Simulation summary

crystal	space group	system	theory	remark	result
NaHF₂(001) surface	Pnnm	10.3 Å film	hybrid DFT (HSE06)	-	computed VBM–CBM gap 8.67 eV
MgCd3Zn2O6	Pm	Fe substituting for Zn (site 1 of 2), 1 in 4	r2SCAN+rVV10	doubtful: the moment doesn't fit the electron count, so bands are partly filled on this k-mesh	total spin magnetic moment of the cell 4.875 μB; largest atomic spin magnetic moment 3.777 μB
Sr₂Ta₂O₇	Cmcm	yttrium replacing strontium (YSr) (12-fold site), 1 in 8	optB88-vdW	doubtful: it includes the strain energy of another functional's geometry	substitution energy 0.71 eV
ordered In₀.₃₇₅Ga₀.₆₂₅As	Fmm2	neutral vacancy on the indium sublattice (VIn) (site 1 of 2), 32-atom cell	DFT-PBEsol	-	computed energy of the lowest unoccupied state relative to the highest occupied state 0.000 eV
Na10SrSn12	I-43m	neutral H interstitial, 46-atom cell	DFT (r2SCAN)	-	computed widest gap in the density of states around EF 0.768 eV; computed energy of the lowest unoccupied state relative to the highest occupied state 0.000 eV
Hf₂PdAu₃	P4mm	-	r2SCAN+rVV10+SOC	-	computed VBM–CBM gap 0.00 eV
CrVO4-type TlPO₄	-	-	DFT (r2SCAN)	-	computed widest gap in the density of states around EF 1.435 eV; computed energy of the lowest unoccupied state relative to the highest occupied state 1.435 eV
ordered Ta₀.₅Nb₀.₅	Fd3̄m	titanium replacing niobium (TiNb), 1 in 16	r2SCAN+SOC	-	substitution energy 0.12 eV